Calculated properties

RuTa$_2$O$_7$F [#65]
functional: r2SCAN meta-GGA
D$_{calc}$: 7.66 g/cm³
decomposition energy ΔE$_d$ (compound minus competing phases): 15 meV/atom
cohesive energy (E$_{coh}$): 6.40 eV per atom

HfMoO$_4$ [#65]
functional: r2SCAN meta-GGA
D$_{calc}$: 7.78 g/cm³
decomposition energy ΔE$_d$ (compound minus competing phases): 128 meV/atom
cohesive energy (E$_{coh}$): 6.72 eV per atom

Ca$_2$MnTiO$_6$ [#14]
functional: r2SCAN+U
D$_{calc}$: 4.31 g/cm³
decomposition energy ΔE$_d$ (compound minus competing phases): 12 meV/atom

K2NiF4-type CaNdAlO$_4$ [#107]
functional: HSE06 hybrid DFT
D$_{calc}$: 5.59 g/cm³
decomposition energy ΔE$_d$ (compound minus competing phases): 10 meV/atom
measured: CaNdAlO4 (K2NiF4 type, I4/mmm): density 5.52 g/cm³

NaAuSn [#62]
functional: r2SCAN meta-GGA
D$_{calc}$: 8.03 g/cm³
decomposition energy ΔE$_d$ (compound minus competing phases): -36 meV/atom
cohesive energy (E$_{coh}$): 2.97 eV per atom
DOS(E$_F$): 0.23 per eV per atom

Zr3S [Cmcm]
functional: r2SCAN meta-GGA
D$_{calc}$: 6.48 g/cm³
decomposition energy ΔE$_d$ (compound minus competing phases): 28 meV/atom
cohesive energy (E$_{coh}$): 5.90 eV per atom
DOS(E$_F$): 0.50 per eV per atom

SrAlSi [#187]
functional: DFT (PBEsol)
D$_{calc}$: 3.28 g/cm³
decomposition energy ΔE$_d$ (compound minus competing phases): -33 meV/atom
DOS(E$_F$): 0.42 per eV per atom

L12 Zr$_3$In
functional: r2SCAN+rVV10
D$_{calc}$: 7.33 g/cm³
decomposition energy ΔE$_d$ (compound minus competing phases): -45 meV/atom
cohesive energy (E$_{coh}$): 5.46 eV per atom
DOS(E$_F$): 0.69 per eV per atom

BaOsSi [#129]
functional: optB86b-vdW
D$_{calc}$: 7.87 g/cm³
decomposition energy ΔE$_d$ (compound minus competing phases): 16 meV/atom
DOS(E$_F$): 0.57 per eV per atom

Pt$_2$HfIn [#225]
functional: r2SCAN meta-GGA
D$_{calc}$: 15.92 g/cm³
decomposition energy ΔE$_d$ (compound minus competing phases): 75 meV/atom
cohesive energy (E$_{coh}$): 5.93 eV per atom
DOS(E$_F$): 0.47 per eV per atom

Tb$_{10}$In$_3$Bi$_3$ [#189]
functional: r2SCAN+rVV10
D$_{calc}$: 9.14 g/cm³
decomposition energy ΔE$_d$ (compound minus competing phases): -16 meV/atom
DOS(E$_F$): 0.49 per eV per atom

cubic NiSe$_2$
functional: r2SCAN meta-GGA
D$_{calc}$: 6.55 g/cm³
decomposition energy ΔE$_d$ (compound minus competing phases): -36 meV/atom
cohesive energy (E$_{coh}$): 3.56 eV per atom
measured: density 6.72 g/cm³ (pyrite, powder, 298 K, pycnometry)

Ga7Pb2 [P-31m]
functional: r2SCAN meta-GGA
D$_{calc}$: 7.69 g/cm³
decomposition energy ΔE$_d$ (compound minus competing phases): 212 meV/atom
cohesive energy (E$_{coh}$): 2.62 eV per atom
DOS(E$_F$): 0.43 per eV per atom

MgRhP [P21/c]
functional: r2SCAN+rVV10
D$_{calc}$: 5.81 g/cm³
decomposition energy ΔE$_d$ (compound minus competing phases): 55 meV/atom
cohesive energy (E$_{coh}$): 4.50 eV per atom
DOS(E$_F$): 0.21 per eV per atom

Mn3Cr(PO4)4 [Pm]
functional: r2SCAN+U
D$_{calc}$: 3.67 g/cm³
decomposition energy ΔE$_d$ (compound minus competing phases): 23 meV/atom

Lu2Y [R-3m]
functional: r2SCAN meta-GGA
D$_{calc}$: 7.89 g/cm³
decomposition energy ΔE$_d$ (compound minus competing phases): 40 meV/atom
cohesive energy (E$_{coh}$): 4.22 eV per atom
DOS(E$_F$): 1.03 per eV per atom

TiMo [Cmmm]
functional: DFT (PBEsol)
D$_{calc}$: 7.76 g/cm³
decomposition energy ΔE$_d$ (compound minus competing phases): 41 meV/atom
DOS(E$_F$): 1.13 per eV per atom

Ba4Ga3Si [Pmm2]
functional: r2SCAN meta-GGA
D$_{calc}$: 4.69 g/cm³
decomposition energy ΔE$_d$ (compound minus competing phases): 35 meV/atom
cohesive energy (E$_{coh}$): 3.14 eV per atom
DOS(E$_F$): 0.40 per eV per atom

RuSi$_2$ [#64]
functional: r2SCAN meta-GGA
D$_{calc}$: 6.25 g/cm³
decomposition energy ΔE$_d$ (compound minus competing phases): -47 meV/atom
cohesive energy (E$_{coh}$): 5.78 eV per atom

Zr$_5$Sn$_4$ [#193]
functional: r2SCAN+rVV10
D$_{calc}$: 7.77 g/cm³
decomposition energy ΔE$_d$ (compound minus competing phases): -41 meV/atom
cohesive energy (E$_{coh}$): 5.56 eV per atom
DOS(E$_F$): 0.47 per eV per atom

Na$_2$Ca$_2$(CO$_3$)$_3$ [#38]
functional: r2SCAN+rVV10
D$_{calc}$: 2.69 g/cm³
decomposition energy ΔE$_d$ (compound minus competing phases): -10 meV/atom
cohesive energy (E$_{coh}$): 5.73 eV per atom
measured: density 2.6 g/cm³ (shortite, microbalance)

Pb$_2$MoO$_5$ [#12]
functional: r2SCAN meta-GGA
D$_{calc}$: 7.01 g/cm³
decomposition energy ΔE$_d$ (compound minus competing phases): -4 meV/atom
cohesive energy (E$_{coh}$): 4.98 eV per atom
measured: density 7.1 g/cm³ (single crystal)

hR3-CaSi$_2$
functional: rev-vdW-DF2
D$_{calc}$: 2.40 g/cm³
decomposition energy ΔE$_d$ (compound minus competing phases): -16 meV/atom
DOS(E$_F$): 0.24 per eV per atom
measured: CaSi2 (C12, R-3m): density 2.5 g/cm³

Ti$_2$AlSi$_3$ [#38]
functional: r2SCAN meta-GGA
D$_{calc}$: 3.94 g/cm³
decomposition energy ΔE$_d$ (compound minus competing phases): 7 meV/atom
cohesive energy (E$_{coh}$): 5.05 eV per atom
DOS(E$_F$): 0.33 per eV per atom

CuHg2AlTe4 [Pmn21]
functional: r2SCAN+rVV10
D$_{calc}$: 6.80 g/cm³
decomposition energy ΔE$_d$ (compound minus competing phases): 7 meV/atom
cohesive energy (E$_{coh}$): 2.69 eV per atom

Sc$_3$MoN$_4$ [#2]
functional: r2SCAN meta-GGA
D$_{calc}$: 5.47 g/cm³
decomposition energy ΔE$_d$ (compound minus competing phases): -17 meV/atom
cohesive energy (E$_{coh}$): 6.40 eV per atom

Bi$_3$InS$_6$ [#11], spin polarization neglected
functional: r2SCAN+rVV10
D$_{calc}$: 6.12 g/cm³
cohesive energy (E$_{coh}$): 3.37 eV per atom

La$_2$ZnSb$_4$ [#115]
functional: r2SCAN meta-GGA
D$_{calc}$: 6.81 g/cm³
decomposition energy ΔE$_d$ (compound minus competing phases): -24 meV/atom
cohesive energy (E$_{coh}$): 3.73 eV per atom
DOS(E$_F$): 0.39 per eV per atom

YCrO4F [P21/c]
functional: r2SCAN+U
D$_{calc}$: 4.05 g/cm³
decomposition energy ΔE$_d$ (compound minus competing phases): 8 meV/atom

SmAgIn2 [I4/mmm]
functional: r2SCAN meta-GGA
D$_{calc}$: 8.57 g/cm³
decomposition energy ΔE$_d$ (compound minus competing phases): 8 meV/atom
DOS(E$_F$): 0.33 per eV per atom

BaAs2 [Pc]
functional: r2SCAN+rVV10
D$_{calc}$: 5.40 g/cm³
decomposition energy ΔE$_d$ (compound minus competing phases): -3 meV/atom
cohesive energy (E$_{coh}$): 3.77 eV per atom

LaS$_3$ [#63]
functional: rev-vdW-DF2
D$_{calc}$: 4.44 g/cm³
decomposition energy ΔE$_d$ (compound minus competing phases): 229 meV/atom
DOS(E$_F$): 0.20 per eV per atom